TaWCo6 (P-6m2) by PET-OMat-S (machine-learned potential) → volume 12 Å³ per atom
Fe4CoPt2Ni (Cm), (001) biaxial strain, ε = -0.75% by PBEsol → volume 12 Å³ per atom